With HISS, we obtain for BeK₂Rb₂As₂ [R3̄m, #166] (remark: doubtful) a hole mass (harmonic mean over directions) of 1.754 m_e.

Calculations on lithium tetraiodozincate [Cmmm, #65] with r2SCAN meta-GGA yield a hole mass (harmonic mean over directions) of 0.730 m_e.

Calculations on AuNa₂H₅ [I4mm, #107] with PBEsol+D3 yield a hole mass (harmonic mean over directions) of 0.562 m_e.

Calculations on PtSrO₃ [P6₃22, #182] with rMS-RPBEl yield a hole mass (harmonic mean over directions) of 2.344 m_e.

With r2SCAN meta-GGA, we obtain for Li₃H₃I₂ClBr₃ [Cm, #8] (remark: doubtful) a hole mass (harmonic mean over directions) of 2.716 m_e.

With GGA-PBEsol, we obtain for GeHfO₃ [R3m, #160] a hole mass (harmonic mean over directions) of 1.389 m_e, a shear modulus (Hill average) of 46.21 GPa, a Young's modulus (Hill average) of 123.4 GPa, an elastic constant C11 of 246.1 GPa and an elastic constant C12 of 139.8 GPa.

Calculations on MgCa₂Te₃ [Cmcm, #63] with optB88-vdW yield a hole mass (harmonic mean over directions) of 0.349 m_e.

Calculations on BiTa₂K₃O₉ [P3̄m1, #164] with GGA-PBEsol (remark: doubtful) yield a hole mass (harmonic mean over directions) of 1.388 m_e.